Relaxed structures from a DFT study of the gas-phase abstraction Cu(iPr-amd) + Cl → Cu(CH3CH(CH3)NC(CH2)NCH(CH3)CH3) + HCl; iPr-amd: N,N'-diisopropylacetamidinate

They can include metastable forms and fragments. Learned potentials proposed many of the starting structures.

The reactants' complex (8 C, 1 Cl, 1 Cu, 17 H and 2 N atoms, doublet), relaxed in ωB97X-D3(BJ):
29
pbc="F F F"
Cu 0.138 -0.024 1.84
C -0.353 -0.029 -1.967
H 0.653 -0.318 -2.309
H -0.6 0.949 -2.399
H -1.066 -0.774 -2.346
C -0.393 0.014 -0.464
N -0.212 1.095 0.28
C 0.225 2.394 -0.219
H 0.754 2.271 -1.182
C 1.208 2.986 0.789
H 0.721 3.111 1.769
H 2.08 2.326 0.923
H 1.568 3.972 0.454
C -0.985 3.306 -0.433
H -1.528 3.44 0.516
H -1.686 2.871 -1.163
H -0.671 4.296 -0.8
N -0.579 -1.047 0.321
C -0.332 -2.423 -0.087
H -0.717 -2.562 -1.114
C 1.17 -2.726 -0.076
H 1.365 -3.769 -0.369
H 1.718 -2.067 -0.768
H 1.574 -2.57 0.938
C -1.096 -3.351 0.854
H -0.943 -4.406 0.578
H -2.173 -3.132 0.827
H -0.743 -3.207 1.888
Cl 0.903 -0.628 3.72
